DFT results

amorphous SiO2 with 4.1×10¹⁴ OH/cm², TaCl5 adsorbed on a full inhibitor layer of (dimethylamino)trimethylsilane (bound by SiMe3(NMe2) + H* → SiC3H9* + C2H7N; 2.8 per nm²), simulation cell cross-section 1.45 nm²
functional: transition-state theory on r2SCAN+rVV10
remark: not checked against measurements; one patch of a glass that a learned potential made; the slab has a lower form; with estimated vibrations
common logarithm of k_des in s⁻¹ for the molecularly adsorbed species leaving intact at 250 °C: 13.0